Simulation summary

Compound	Space group	System	Functional	Substitution energy [eV]
Ta₂Mo₃CrC₆	P3m1, no. 156	B incorporated on the C sublattice (site 1 of 6), sublattice concentration 1/24	r²SCAN	1.14
TiAl3-type Pd₃In	I4/mmm, no. 139	As incorporated on the In sublattice, sublattice concentration 1/8	r²SCAN	1.02